First-principles data

r²SCAN+rVV10 gives C13H6S12 in P-1 an energy above hull of 301 meV/atom, a cohesive energy of 4.64 eV/atom and a density of 1.96 g/cm³.